Simulation summary

Crystal	Symmetry	Method	Remark	ΔHf [eV atom⁻¹]
ZrRu3B	Pm-3m	MS1	-	-0.48
Sr5CaAg4Zn2	C2/m	PBEsol	-	-0.19
Ba2ScO3F	P4/nmm	HSE06	-	-3.38
Cs2SeCl4Br2	I4/mmm	WC	-	-1.36
MgDyAlPb2	P3m1	r2SCAN	-	-0.30
Sr5Mg	P-62m	mBEEF	-	0.08
BaPt2In2	I4/mmm	AM05	-	-0.62
InGa2AlN2As2	Pm	PET-MAD-S 1.6 (machine-learned potential)	-	-0.28
InGa3Te3Se	P3m1	r2SCAN+rVV10	doubtful: it includes the strain energy of another functional's geometry	-0.47
In3GaSe4	R3m	SG4	doubtful: it includes the strain energy of another functional's geometry	-0.45
ScPt2Si2	C2/m	HSE06	-	-1.08
InVO4	Pnc2	r2SCAN	-	-2.22